We ran DFT (PBE) on HfVO4 (space group I-4m2) (remark: doubtful) and found that its mean density of states in a window of roughly ±0.4 eV centred on E<sub>F</sub> is 0.435 states/eV per atom and its spin polarization around the Fermi energy is 96.76 %.
We ran r2SCAN meta-GGA on P<sub>Ge</sub> in cubic ordered Sn<sub>0.375</sub>Si<sub>0.125</sub>Ge<sub>0.5</sub> (space group P-43m) (25% P substitution) (remark: doubtful) and found that its mean density of states in a window of roughly ±0.4 eV centred on E<sub>F</sub> is 0.280 states/eV per atom.
We ran r2SCAN meta-GGA on O<sub>B</sub> (site 3 of 3) in hP12-WB<sub>2</sub> (space group P6<sub>3</sub>/mmc) (site fraction 1/32) and found that its mean density of states in a window of roughly ±0.4 eV centred on E<sub>F</sub> is 0.294 states/eV per atom.
We ran DFT (PBE) on orthorhombic platinum palladium nickel silicide PtPd<sub>3</sub>Ni<sub>2</sub>Si<sub>3</sub> (space group Amm2) and found that its mean density of states in a window of roughly ±0.4 eV centred on E<sub>F</sub> is 0.225 states/eV per atom.
When monoclinic W<sub>4</sub>Ta<sub>2</sub>CN<sub>5</sub> (space group Cm) is calculated with r2SCAN meta-GGA, the mean density of states in a window of roughly ±0.4 eV centred on E<sub>F</sub> is 0.391 states/eV per atom.
When As<sub>Te</sub> (next to 3 Ti) in hexagonal titanium molybdenum telluride TiMoTe<sub>4</sub> (space group P-6m2) (site fraction 1/16) is calculated with rev-vdW-DF2, the mean density of states in a window of roughly ±0.4 eV centred on E<sub>F</sub> is 0.420 states/eV per atom.
When orthorhombic hafnium iridium platinum silicide Hf<sub>2</sub>IrPtSi<sub>2</sub> (space group Pmc2<sub>1</sub>) is calculated with vdW-DF-cx, the mean density of states in a window of roughly ±0.4 eV centred on E<sub>F</sub> is 0.475 states/eV per atom.
When Vac<sub>Nb</sub><sup>×</sup> in hexagonal scandium niobium indium carbide ScNbInC (space group P6<sub>3</sub>mc) (32-atom supercell) is calculated with DFT (PBE), the mean density of states in a window of roughly ±0.4 eV centred on E<sub>F</sub> is 0.564 states/eV per atom.
We ran r2SCAN meta-GGA on Ge<sub>Al</sub> in tetragonal thorium aluminum carbide ThAl<sub>4</sub>C<sub>4</sub> (space group I4/m) (site fraction 1/12) and found that its mean density of states in a window of roughly ±0.4 eV centred on E<sub>F</sub> is 0.071 states/eV per atom.
We ran DFT (PBEsol) on Ta substituting for W in tetragonal WSi2 (space group I4/mmm) (1 in 9) and found that its mean density of states in a window of roughly ±0.4 eV centred on E<sub>F</sub> is 0.172 states/eV per atom.
When Al<sub>Si</sub> (site 1 of 4) in rhombohedral Si<sub>4</sub>CGe<sub>3</sub> (space group R3m) (6.25% Al substitution) is calculated with GFN1-xTB (tight binding), the mean density of states in a window of roughly ±0.4 eV centred on E<sub>F</sub> is 0.182 states/eV per atom.
We ran LAK on Ga<sub>Si</sub> (site 4 of 5) in trigonal ordered Sn<sub>0.375</sub>Si<sub>0.625</sub> (space group P3m1) (site fraction 1/20) and found that its mean density of states in a window of roughly ±0.4 eV centred on E<sub>F</sub> is 0.121 states/eV per atom.
When O<sub>N</sub> (site 6 of 6) in trigonal hafnium zirconium titanium nitride Hf<sub>2</sub>Zr<sub>3</sub>TiN<sub>6</sub> (space group P3m1) (16.7% O substitution) is calculated with DFT (PBE), the mean density of states in a window of roughly ±0.4 eV centred on E<sub>F</sub> is 0.346 states/eV per atom.
When the NiAs-type NiTe (11-20) surface (space group P6<sub>3</sub>/mmc) (thickness t = 4.0 Å) is calculated with DFT (PBEsol) (remark: doubtful), the mean density of states in a window of roughly ±0.4 eV centred on E<sub>F</sub> is 1.050 states/eV per atom.
When LaPd2Pt3 (space group Cmmm) is calculated with DFT (PBEsol), the mean density of states in a window of roughly ±0.4 eV centred on E<sub>F</sub> is 0.705 states/eV per atom and the excess enthalpy over a mechanical mixture of P6/mmm LaPd<sub>5</sub> and P6/mmm LaPt<sub>5</sub> is 9.588 meV atom⁻¹.
When a neutral Ge vacancy in Pt4GeSi (space group Cmmm) (24-atom cell) is calculated with r2SCAN meta-GGA, the mean density of states in a window of roughly ±0.4 eV centred on E<sub>F</sub> is 0.315 states/eV per atom.
We ran rev-vdW-DF2 on cubic intermetallic RuNiAl<sub>2</sub> (space group Fm-3m) and found that its mean density of states in a window of roughly ±0.4 eV centred on E<sub>F</sub> is 0.379 states/eV per atom.
We ran r2SCAN meta-GGA on Sc<sub>Zr</sub> in hexagonal beryllium zirconium boride BeZrB (space group P-6m2) (site fraction 1/8) and found that its mean density of states in a window of roughly ±0.4 eV centred on E<sub>F</sub> is 0.399 states/eV per atom.
When monoclinic ReMo<sub>3</sub>S<sub>5</sub>Te<sub>3</sub> (space group Cm) is calculated with DFT (PBEsol) (remark: doubtful), the mean density of states in a window of roughly ±0.4 eV centred on E<sub>F</sub> is 0.316 states/eV per atom.
We ran DFT (PBEsol) on Cd<sub>Al</sub> in trigonal intermetallic NiAl<sub>2</sub> (space group P-3m1) (25% Cd substitution) and found that its mean density of states in a window of roughly ±0.4 eV centred on E<sub>F</sub> is 0.482 states/eV per atom.
We ran DFT (PBE) on Al<sub>Cd</sub> in rhombohedral CdGeN<sub>2</sub> (space group R3m) (site fraction 1/7) and found that its mean density of states in a window of roughly ±0.4 eV centred on E<sub>F</sub> is 0.070 states/eV per atom.
We ran WC on hexagonal titanium molybdenum nitride TiMo<sub>3</sub>N<sub>4</sub> (space group P6<sub>3</sub>/mmc) and found that its mean density of states in a window of roughly ±0.4 eV centred on E<sub>F</sub> is 0.453 states/eV per atom.
We ran DFT (PBEsol) on Vac<sub>Ir</sub><sup>×</sup> in rutile-type IrO<sub>2</sub> (24-atom supercell) and found that its mean density of states in a window of roughly ±0.4 eV centred on E<sub>F</sub> is 0.544 states/eV per atom.
When Vac<sub>Si</sub><sup>×</sup> (next to 4 Si and 4 Zr) in C49 ZrSi<sub>2</sub> (30-atom supercell) is calculated with rSCAN, the mean density of states in a window of roughly ±0.4 eV centred on E<sub>F</sub> is 0.236 states/eV per atom.
When tetragonal intermetallic KAg (space group P4/mmm) is calculated with DFT (PBE), the mean density of states in a window of roughly ±0.4 eV centred on E<sub>F</sub> is 0.190 states/eV per atom, the ħω_p (directional average) is 2.359 eV, the basal-plane Drude plasma energy ħω_p is 2.364 eV, the unscreened plasma frequency along c is 2.349 eV, the direction-averaged ρλ is 57.57 10⁻¹⁶ Ω m² and the in-plane ρλ product is 57.09 10⁻¹⁶ Ω m².
We ran r2SCAN meta-GGA on Cd<sub>Mg</sub> in orthorhombic magnesium hafnium boride MgHfB<sub>4</sub> (space group Pmmm) (site fraction 1/4) and found that its mean density of states in a window of roughly ±0.4 eV centred on E<sub>F</sub> is 0.188 states/eV per atom.
We ran r2SCAN meta-GGA on H<sub>i</sub><sup>×</sup> in hexagonal Os (space group P6<sub>3</sub>/mmc) (36-atom supercell at +1.5% (0001) epitaxial strain) and found that its mean density of states in a window of roughly ±0.4 eV centred on E<sub>F</sub> is 0.537 states/eV per atom.
When V2MoWO8 (space group P1) is calculated with WC, the mean density of states in a window of roughly ±0.4 eV centred on E<sub>F</sub> is 0.572 states/eV per atom, the spin polarization around the Fermi energy is 21.89 % and the highest spin moment of any atom is 1.294 μB.
We ran DFT (PBEsol) on monoclinic titanium platinum silicide Ti<sub>7</sub>PtSi<sub>8</sub> (space group Pm) and found that its mean density of states in a window of roughly ±0.4 eV centred on E<sub>F</sub> is 0.568 states/eV per atom.
When PtNiCuAl2 (space group P3m1) is calculated with AM05, the mean density of states in a window of roughly ±0.4 eV centred on E<sub>F</sub> is 0.450 states/eV per atom.
We ran DFT-LDA on orthorhombic platinum palladium silicide PtPdSi<sub>2</sub> (space group Pmn2<sub>1</sub>) and found that its mean density of states in a window of roughly ±0.4 eV centred on E<sub>F</sub> is 0.266 states/eV per atom.
We ran r2SCAN meta-GGA on Ta substituting for Nb (site 1 of 5) in NbSiC2 (space group Pm) (20% Ta) and found that its mean density of states in a window of roughly ±0.4 eV centred on E<sub>F</sub> is 0.292 states/eV per atom.